{"compound": "Cr₃AlZn₂O₈", "space_group": "R-3m, no. 166", "method": "r2SCAN", "maximum atomic magnetic moment μ_max [μB]": 2.41, "magnetic polarization J [T]": 0.00, "energetic preference for ferromagnetism over the lowest-lying alternative ordering [meV per magnetic atom]": -30}
{"compound": "OsV₃Zr₂", "space_group": "P6₃/mmc, no. 194", "method": "r2SCAN", "bulk modulus B0 [GPa]": 183}